SrO termination of the clean tetragonal SrTiO3(001) surface, etch step CF3I(g) → CF3 (on 1 O and 2 Sr) + I (on 2 Sr), with the surface's Ti-O, Sr-O and Sr-O parted (CF3I breaking its C-I bond), surface area of 1.21 nm² per cell by transition-state theory on HSE06-D3(BJ)//r2SCAN+rVV10 (remark: not checked against measurements) -> log10 of the reaction rate per free site (s⁻¹) from the gas at 1 Torr and 250 °C -7.5, log10 of the reaction rate per free site (s⁻¹) from the gas at 1 Torr and 600 °C -3.6, log10 of the kinetic constant in s⁻¹ for the adsorbed molecule passing over the barrier at 25 °C -20.6, log10 of the kinetic constant in s⁻¹ for the adsorbed molecule passing over the barrier at 250 °C -6.2, log10 of the kinetic constant in s⁻¹ for the adsorbed molecule passing over the barrier at 600 °C 1.4
protolytic elimination of HCl from Nb(OH)2Cl3 + H2O to form Nb(OH)3Cl2 in the gas phase by ωB97X-D3(BJ) -> activation entropy at 298 K and 1 bar relative to the separated reactants on the singlet surface -144.5 J/(mol K), zero-point vibrational energy contribution to the enthalpy of activation from separated reactants along the singlet path -4.3 kJ/mol
Cl atom transfer from adsorbed NiCl2 to the Al-terminated Ni2Al3(10-11) surface, leaving NiCl* by r2SCAN+rVV10//rev-vdW-DF2 (remark: this method puts whole depositions too far uphill) -> ΔE_r (each adsorbed species calculated separately) -0.16 eV
dissociation of adsorbed N2H4 into 2 adsorbed NH2 on Ru(0001) at a Cl precoverage of 5.9 nm⁻², 1.02 nm² cell by optB88-vdW//rev-vdW-DF2 (remark: the same calculation in rev-vdW-DF2 missed its lab check on clean surfaces' barriers) -> activation energy from the adsorbed reactant 0.46 eV, reverse barrier referenced to the products adsorbed separately 1.58 eV, change in apparent activation energy relative to the clean surface, both measured from the gas phase -0.03 eV
protolytic elimination of CH4 from Nb(CH3)3Cl2 + HI to form Nb(CH3)2Cl2I in the gas phase by ωB97X-D3(BJ) -> change in entropy from reactants to products at 298 K and 1 bar -10.9 J/(mol K), ΔZPE_rxn 14.3 kJ/mol
bare (110)-oriented GaAs substrate, etch step *AsH + HCl(g) → Cl (on 1 Ga) + *AsH-H (HCl splitting its H-Cl bond; once the site has reacted with 1 HCl), simulation cell of 1.35 nm² by transition-state theory on HSE06-D3(BJ)//r2SCAN+rVV10 (remark: not checked against measurements; a barrierless path may exist) -> log10 of the reaction rate per free site in s⁻¹ from the gas phase at 1 Torr and 250 °C 1.8, log10 of the reaction rate per free site in s⁻¹ from the gas phase at 1 Torr and 600 °C 2.4, log base 10 of the per-second reaction rate constant of the adsorbed species at 25 °C -1.6, log base 10 of the per-second reaction rate constant of the adsorbed species at 250 °C 4.7, log base 10 of the per-second reaction rate constant of the adsorbed species at 600 °C 8.2
glassy HfOF2, reaction Hf(C2H5)3* + F* + Zn(C2H5)2(g) → Hf(C2H5)4* + ZnF(C2H5)(g) at a top Hf atom (originally bonded to 6 F), surface area of 1.39 nm² per cell by RPBE//r2SCAN+rVV10 (remark: not checked against measurements; one site of one small amorphous model) -> energy of reaction for ligand uptake 2.58 eV
Zn2SiO4 glass, reaction Si-O + HCl → Si-Cl + H-O of one molecule with one Si-O bond, attack on Si with 4 O ligands, at one bond of length 1.65 Å selected for a low TS, leaving O attached to 1 Si and 3 Zn at 89°, 121° and 123° relative to the bond by PBE0-D3(BJ) on r2SCAN+rVV10 geometries (remark: the same calculation in r2SCAN+rVV10 missed its lab check on reaction energies; a learned potential made the glass; other bonds change too; the search is unsure in glasses with a metal; the molecule splits at another bond first; the attacked bond doesn't fully break) -> Δ_rE relative to the infinitely separated molecule and glass, negative if exoergic 0.67 eV
rutile SnO2 (space group P42/mnm), N on O's site next to Zn on Sn's site, charge 0, spin 1/2, about C1 symmetry, nucleus: Zn with 5 O at 1.92 to 2.22 Å, part of the defect, 2.46 Å from the atom with the most spin by HSE (remark: the isotropic part lacks core polarization) -> ⁶⁷Zn Fermi contact parameter a -10.6 MHz, Zn-67 anisotropic HFCC A_dip (A∥ = A_iso + 2A_dip) -1.84 MHz
ferroelectric LiTaO3, point defect Bi_Li by r²SCAN -> Bader charge on Bi for defect charge state q = +4 2.60 e, Bader charge on Bi for defect charge state q = +2 2.02 e
HfC (space group Fm-3m), point defect Zn_C, rich limits from the elemental reference phases or the onset of spontaneous vacancy formation, neglecting secondary compound phases by RPBE on r2SCAN geometries (remark: not checked against measurements) -> Zn impurity formation energy in the Hf-rich limit, referenced to bulk Zn 2.59 eV, Zn impurity formation energy in the C-rich limit, referenced to bulk Zn 3.71 eV
a-In-Zn-O (cation ratio In:Zn = 1:3), O atom (bonded to 4 Zn at 1.93 to 2.07 Å) (the lower in coupling of 2 such), non-defective cell, melt-quench realization 5 by HSE06 on r2SCAN geometries (remark: such values missed their lab check; a learned potential made the glass) -> ¹⁷O quadrupolar coupling constant C_Q -1.84 MHz
CH3C(O)CHC(CH2)O* → CH3CCHC(CH2)O* + O* step on the (001) face of Al/Cu-terminated η2-CuAl, indexed with b < c < a by rev-vdW-DF2 (remark: this method missed its lab check) -> activation energy from the adsorbed reactant 1.33 eV
HF-mediated In–As bond scission in the InAs model cluster In(OH)2(H2O)-AsH2 in water, explicit solvation +1 H₂O, etchant 1 mol·L⁻¹, initial binding of the incoming group at the metal by PBE0-D3(BJ)/SMD//B3LYP-D4 (remark: this method missed its lab check; includes the metal's uptake of water; the metal may hold too few waters) -> relative free energy of the product complex (PC) at 25 °C, with the sum of the isolated reactants set to zero 37.2 kJ/mol
Ge(100)-(2×1):H with one H per dimer atom, etch step (*Ge)2Ge(OH)2 + H2O(g) + H2O(g) → (*Ge)Ge(OH)3 + *GeH + H2O(g) (H2O breaking the Ge-Ge back bond, with a second H2O as the proton's relay; once the site has reacted with 1 H2O), simulation cell of 1.28 nm² by r2SCAN+rVV10 (remark: its k-points omit Γ, so the gap may be too wide) -> energy of the highest occupied state of the initial slab, referenced to vacuum -4.94 eV, LUMO level of the slab before the etch step (E_vac = 0) -3.51 eV, position of the slab's highest occupied electronic level after the step and loss of any gaseous product (vacuum level set to zero) -4.90 eV
splitting of surface-bound SiHCl3 into surface-bound SiCl3 and H on the Co/Si-terminated (100) face of CoSi already carrying 20.5 adsorbed cobalt atoms per square nanometer, in-plane cell area 1.17 nm² by r2SCAN+rVV10//rev-vdW-DF2 (remark: the same calculation in rev-vdW-DF2 missed its lab check on clean surfaces' barriers; the energy of spin polarization is rev-vdW-DF2's; it may split as it lands; the path may rise further; only an estimate, as no saddle converged; the slab's lower magnetic state isn't used; further bonds break past the saddle) -> activation energy from the adsorbed reactant 0.14 eV